Calculated properties

crystal  case  method  remark  sole stable charge state within the InAs band gap [e]
interstitial H near the interface of HfO2 on In-terminated InAs(001)  1.3 Å into the InAs from interface 1, the upper cation-terminated (001) face of InAs against HfO2, bonded to 1 O at charge +1, bonded to 1 O at charge -1  TASK  one site in one model; shallow levels aren't counted; its depth differs with its charge  1